With mBEEF, we obtain for CuPdAu₁₀ (space group C2/m, No. 12) (remark: doubtful: it includes the strain energy of another functional's geometry) an energy of mixing from PdAu5 and CuAu5 in the Cmmm structure of 5.662 meV/atom.